{"compound": "A15 AuTa3", "space_group": "Pm-3n, No. 223", "method": "DFT-PBEsol", "D(E) averaged from about 0.2 eV below to about 0.2 eV above E_F [states/eV per atom]": 1.392, "G_H [GPa]": 75.43, "Young's modulus E in the Hill approximation [GPa]": 203.2, "elastic stiffness constant C11 [GPa]": 423.6, "elastic stiffness constant C12 [GPa]": 119.6, "elastic stiffness constant C44 [GPa]": 45.25}
{"compound": "orthorhombic N2SiTi3", "space_group": "Amm2, No. 38", "method": "DFT-PBEsol", "D(E) averaged from about 0.2 eV below to about 0.2 eV above E_F [states/eV per atom]": 0.642, "orientationally averaged unscreened plasma frequency [eV]": 2.972, "ρ_0λ averaged over transport directions [10⁻¹⁶ Ω m²]": 14.64}
{"compound": "fluorite-type PtGa2", "space_group": "Fm-3m", "method": "LAK", "D(E) averaged from about 0.2 eV below to about 0.2 eV above E_F [states/eV per atom]": 0.357, "avg. Fermi velocity v_F [10⁵ m/s]": 11.28}
{"compound": "L12 ScPt3", "space_group": "Pm-3m", "method": "DFT-PBEsol", "D(E) averaged from about 0.2 eV below to about 0.2 eV above E_F [states/eV per atom]": 0.658, "avg. Fermi velocity v_F [10⁵ m/s]": 3.988, "orientationally averaged unscreened plasma frequency [eV]": 4.869, "ρ_0λ averaged over transport directions [10⁻¹⁶ Ω m²]": 10.28}